- hexagonal CaPd2Sn intermetallic (P6_3/mmc): DFT-PBEsol formation energy -0.74 eV/atom
- Nb2CSSe, neutral V_Nb (6-fold site) in a sheet, 35 atoms per supercell: DFT-PBEsol density of electronic states g(E) within roughly 0.4 eV on either side of the Fermi level 0.338 states/eV per atom
- orthorhombic yttrium scandium germanide (YScGe2) (Pmc2_1), (010) facet, 16.7 Å slab: BLYP density of electronic states g(E) within roughly 0.2 eV on either side of the Fermi level 0.676 states/eV per atom
- tetragonal RhSn4 intermetallic (I4_1/acd): HISS (remark: doubtful) density of electronic states g(E) within roughly 0.4 eV on either side of the Fermi level 0.288 states/eV per atom
- tetragonal RbNaMg2Bi2 intermetallic (P4mm), Li_Mg, substitution level 1/8: DFT-HSE06 (remark: doubtful) total spin magnetic moment of the cell 0.000 Bohr magnetons, maximum local spin moment 0.000 Bohr magnetons
- orthorhombic cadmium telluride(110) surface (Pnma), 7.9 Å slab: DFT-HSE06 surface formation energy 0.22 J/m^2
- SiGe (R3), neutral Ge vacancy (next to 2 Ge and 2 Si), 32-atom cell: DFT-r2SCAN average outward movement of the atoms coordinating the defect site -0.424 Å, maximum change in position of a host atom 1.080 Å
- monoclinic VCr7C4O4 (Cm): DFT-PBEsol (remark: doubtful) avg. distance from V to its 6 NNs 2.083 Å
- SrZnO2 (Pnma), (010) surface, 6.6 Å film: r2SCAN+D4 EA 2.94 eV
- monoclinic Ag8In3 intermetallic (C2/m): DFT-r2SCAN formation energy -0.05 eV/atom
- tetragonal Zr2NbPt9 intermetallic (P4/mmm), neutral Nb_Zr, 24 atoms per supercell: SCAN density of electronic states g(E) within roughly 0.4 eV on either side of the Fermi level 0.728 states/eV per atom
- trigonal titanium vanadium aluminum carbide (Ti3VAl2C2) (P-3m1): DFT (LDA) density of electronic states g(E) within roughly 0.4 eV on either side of the Fermi level 0.463 states/eV per atom